DFT results

At the PBEsol on HSE06 geometries level, a complex of a silicon antisite on the carbon site and an oxygen substitutional on carbon (SiC–OC) in 4H-silicon carbide (4H polytype, charge +1, spin 1/2, on the hexagonal site of C and the quasi-cubic site of C, about Cs symmetry, nucleus: C with 4 Si at 1.88 to 1.89 Å, 4.64 Å from the atom with the most spin) (remark: this charge is never the stable one) shows an isotropic ¹³C hyperfine coupling a of 16.4 MHz, an axial ¹³C hyperfine coupling b (A∥ = a + 2b) of 1.48 MHz and a net spin on the atom (in its Voronoi cell) of 0.017 electrons.

According to HSE06 hybrid DFT, a complex of a carbon interstitial and substitutional germanium (C_i–Ge_C) in cubic carbon in Fd-3m (charge -1, spin 1/2, about Cs symmetry, nucleus: C with 3 C at 1.40 to 1.44 Å and 1 Ge at 1.81 Å, 1.4 Å from the atom with the most spin) has an isotropic ¹³C hyperfine coupling a of -27.9 MHz, an axial ¹³C hyperfine coupling b (A∥ = a + 2b) of -1.41 MHz, a net spin on the atom (in its Voronoi cell) of -0.001 electrons, a net s spin on the atom (in its PAW sphere) of -0.004 electrons and a net p spin on the atom (in its PAW sphere) of -0.018 electrons.